Q: What does MACE-MPA-0 (machine-learned potential) give for indium yttrium selenide (InYSe2) (Cccm, #66)?
A: The volume is 26.5 Å³/atom.

Task: estimate the HSE06 result for indium sulfide (InS2) (P-3m1, #164).
Answer: volume 20.8 Å³/atom

Q: What does r2SCAN give for Ba3HfMn2O9 (P3m1)?
A: The volume is 12.6 Å³/atom.

Task: estimate the PBEsol result for TiCuB (R3m).
Answer: volume 11.4 Å³/atom